Computed values

| compound | symmetry | theory | remark | total energy with respect to the P3121 structure [meV/atom] |
|---|---|---|---|---|
| Te | #221 | SCAN | doubtful: it includes the strain energy of another functional's geometry | 25.00 |
| anatase O$_{2}$Ti | - | GFN1-xTB (tight binding) | - | -50.66 |